compound; space group; case; method; remark; enthalpy relative to the P-4m2 phase [meV/atom]
monoclinic scandium tantalate; C2/c; P = 10 GPa; RPBE; doubtful: it includes the strain energy of another functional's geometry; -63.79
fergusonite lutetium tantalate; C2/c; P = 5 GPa; r2SCAN meta-GGA; -; -175.7
monoclinic aluminium tantalate; P2/c; P = 3 GPa; DFT (PBEsol); -; -184.9
tetragonal YNbO4; I41/a; at 5 GPa; WC; doubtful: it includes the strain energy of another functional's geometry; -196.7